rev-vdW-DF2 run on the transition state for diffusion of F into the Mo/Si-terminated tetragonal MoSi2(110) surface, the most weakly bound atom of an adsorbed layer of 5.6 F atoms/nm² (3 per cell), with the others left on the surface, between its most stable site on the surface and that 2.15 to 4.3 Å deep (remark: the saddle leads to a state with a displaced host atom) finished: maximum host-atom displacement induced by all F atoms in the cell = 1.76 Å, elastic energy stored in the cell's host lattice by all its fluorine atoms = 3.64 eV
hybrid DFT (HSE06) run on interstitial oxygen near the interface between HfO2 and Si(001), 0.5 Å into the amorphous HfO2 from interface 1, the upper (001) face of Si against HfO2, bonded to 1 Hf + 2 Si at charge 0, bonded to 1 Hf + 1 Si at charge -2 (remark: one site in one model; one charge is only metastable; includes a wider rearrangement of the stack; its rebonding leaves an atom further out short of a bond; not converged with the cell's size; this method missed its lab check; includes rebonding) finished: ε_vert(-1→-2) − E_V(Si) = 1.43 eV, reorganization energy in the final charge state, q = -1 → -2 = 1.98 eV, offset ΔQ of the potential energy minima in the configuration coordinate diagram, -1/-2 = 28.4 amu^½ Å
r2SCAN+rVV10 run on lone Cu adatom on the Ge-alloyed Al(111) surface, with Ge in 25% of top-layer sites (remark: not checked against measurements; the adatom is metastable, as it's lower once it enters or rearranges the surface; the added element's arrangement is assumed) finished: E_a (exchange mechanism, adatom with surface atom) = 0.113 eV
r2SCAN+rVV10 run on pristine Mo(110), band of the umbrella of CH3 bonded to Mo and Si (mixed with the antisymmetric deformation of CH3 bonded to Mo and Si; 3 modes per cell) at the reacting site after the step SiMe3(NMe2) → SiMe3* + NMe2*, lateral cell size 1.1 nm² (remark: the product may have lower forms) finished: contribution of the assigned motion to the band = 53 %
HSE06-D3(BJ)//r2SCAN+rVV10 run on m-ZrO2(-111) fluorinated to 18.0 F per nm², reaction Zr* + 4 F* + 4 SiH4(g) → Zr vacancy + ZrH4(g) + 4 SiH3F(g) at a top Zr atom (originally bonded to 6 F; already out on the surface, 6.4 Å from its lattice site), 1.33 nm² supercell with the surface rebuilt (remark: r2SCAN+rVV10 missed its lab check on which materials etch; the surface has many rebuilt forms, and lower ones may exist; the surface is metastable, as it has a lower form) finished: overall reaction energy per atom removed = 7.40 eV
hybrid DFT (HSE06) run on C in Fd-3m, Li on C's site, charge -1, spin 1, about Cs symmetry, nucleus: Li with 6 C at 1.68 to 2.45 Å, part of the defect, 1.81 Å from the atom with the most spin finished: isotropic HFCC of ⁷Li = -1.99 MHz, lithium-7 axial hyperfine parameter (A∥ − a_iso)/2 = -3.18 MHz, nuclear quadrupole coupling constant of lithium-7 = 0.64 MHz, asymmetry parameter η = 0.15, local spin population from Voronoi analysis = 0.192 electrons, s-orbital spin population in the atom's PAW sphere = 0.001 electrons
optB88-vdW on rev-vdW-DF2 geometries run on bare GaN(10-10), ordered monolayer of the amine C12H27N (R-NH2 → RNH2*, R = dodecyl), 4.06 molecules per nm², 2 per cell (remark: not checked against measurements; protons moved, so the layer isn't quite the equation's product) finished: reaction energy per molecule relative to the uncoated surface and gas-phase molecules (negative = favorable) = -3.29 eV
transition-state theory on ωB97M-V//r2SCAN+rVV10 run on otherwise uncovered (110) surface of InSb, reaction Cl* + H* → HCl(g) (recombinative desorption) at two bonded surface atoms (In-Cl and Sb-H), 1.80 nm² slab cell (remark: r2SCAN+rVV10 missed its lab check on barriers) finished: log10 of the rate constant in s⁻¹ at 300 °C = 0.6, log10 of the rate constant in s⁻¹ at 400 °C = 2.4, log10 of the rate constant in s⁻¹ at 500 °C = 3.8
RPBE//r2SCAN+rVV10 run on YF3(010) plus one YF3 unit, reaction Y* + 3 F* + 2 Al(CH3)3(g) → YF(CH3)2(g) + 2 AlF(CH3)2(g) at the added Y atom (originally bonded to 6 F), lateral cell area of 1.66 nm² (remark: r2SCAN+rVV10 missed its lab check on which materials etch) finished: overall reaction energy per atom removed = 3.13 eV
PBEsol ΔSCF on r2SCAN+rVV10 geometries run on hexagonal La2O3 with a bare (0001) surface, surface O atom (bonded to H and 3 La; 0.4 Å above the adsorbate-free surface's top heavy atom) beside reacted acetylacetone (enol) (split into C5H7O2 (on La) and H (on O)), areal coverage of 0.83 per square nanometer (remark: its lab check passed, but had no case like this; the substrate's O line converged slowly; other products may be lower; a little less sure, as it converged slowly) finished: O 1s BE shift from the substrate signal = 2.41 eV
r2SCAN+rVV10//rev-vdW-DF2 run on reaction Cu(acac)2(g) + HCOOH(g) → Cu(s) + Hacac(g) + CH3C(CH2)OH(g) + CH2CO(g) + CO2(g), Hacac: acetylacetone (enol), acac: acetylacetonate (remark: this method missed its lab check, putting depositions too far uphill) finished: electronic energy change of the reaction, ΔE = 1.03 eV, ΔG_rxn (200 °C, each gas at 1 bar) = -0.66 eV, ΔG_rxn (300 °C, each gas at 1 bar) = -0.97 eV, ΔG_rxn (400 °C, each gas at 1 bar) = -1.29 eV
DD-PBE0 run on F_O defect in a-Ga-Zn-O (Ga/Zn = 2/1), site mean (remark: a learned potential made the glass; not checked against measurements) finished: Fermi level, counted upwards from the conduction band minimum, at which the ion takes two electrons and parts into a neutral O vacancy and a distant ion (charge +1) = -0.40 eV